Computed values

the static χ⁽²⁾, static, by perturbation theory run on Na3In(PO4)2 (space group P21/c) finished: largest zero-frequency second-harmonic coefficient d for co-polarized fields = 0.00 pm/V, powder average of the second-order non-linear coefficient d at zero frequency = 0.00 pm/V
the static χ⁽²⁾, static, by perturbation theory run on Lu(OH)2Cl (space group P2_1/m) finished: largest zero-frequency second-harmonic coefficient d for co-polarized fields = 0.00 pm/V, powder average of the second-order non-linear coefficient d at zero frequency = 0.00 pm/V